{"formula": "Eu₂H₃Br(112̄0) surface", "sg": "P3̄m1", "case": "slab thickness = 7.9 Å", "xc": "HSE06", "largest spin moment on one atom [μB]": 6.729}
{"formula": "wolframite-type ZnWO₄", "case": "P_Zn, 1/8 substitution", "xc": "HSE06", "remark": "doubtful: two programs disagree under PBEsol", "largest spin moment on one atom [μB]": 0.442}
{"formula": "Sr₂RuTlO₆", "sg": "C2/m", "xc": "r²SCAN", "remark": "not the ground state", "largest spin moment on one atom [μB]": 1.790}
{"formula": "Li2MnSnSe4", "sg": "I-4", "xc": "LDA", "largest spin moment on one atom [μB]": 4.043}